DFT results

compound	space group	system	method	remark	result
ZrPd	Cmcm	r2SCAN structure, axes a < c < b	r2SCAN with spin–orbit coupling + Boltzmann transport with a constant mean free path	the same calculation in r2SCAN missed its lab check; the lattice has imaginary phonons at 295 K in one or more functionals	normal Hall coefficient at 295 K (low field along a, negative for n-type conduction) -3.98 ×10⁻¹⁰ m³/C; low-field Hall coefficient R0 for H ∥ b at T = 295 K 1.07 ×10⁻¹⁰ m³/C; 295 K low-field ordinary Hall coefficient (B along c, electrons negative, holes positive) -3.53 ×10⁻¹⁰ m³/C; 295 K ordinary Hall coeff. (low field, avg. over directions, − for electrons, + for holes) -2.15 ×10⁻¹⁰ m³/C
3C-SiC	-	chlorine substituting for carbon (Cl(C)), +1 charge state, 1 × 10²⁰ defects per cm³, excluding phonon scattering by free carriers	r2SCAN + T-matrix and Boltzmann transport	this method missed its lab check on dopants that give free carriers; the defect's scattering is probably a little low; may not be converged in the phonon mesh	κL reduction at 300 K 53 %; excess thermal resistivity at 300 K 2.3 m K/kW
N–Ru pair (neutral atoms, isolated)	-	collision: head-on, energy: CM frame, electronic state: lowest found	scalar-relativistic r2SCAN	not checked against measurements	minimum internuclear distance at a collision energy of 1 eV 1.245 angstrom; minimum internuclear distance at a collision energy of 3 eV 1.209 angstrom; minimum internuclear distance at a collision energy of 10 eV 1.120 angstrom; minimum internuclear distance at a collision energy of 30 eV 0.987 angstrom; minimum internuclear distance at a collision energy of 100 eV 0.804 angstrom; minimum internuclear distance at a collision energy of 300 eV 0.627 angstrom
gaseous MoOI2	-	name: diiodooxomolybdenum	r2SCAN-D4//ωB97X-D3(BJ)	not checked against measurements; probably a little low, as the bonds to iodine come out too short	vertical electron affinity 1.96 eV; vertical detachment energy (VDE) of the anion 2.08 eV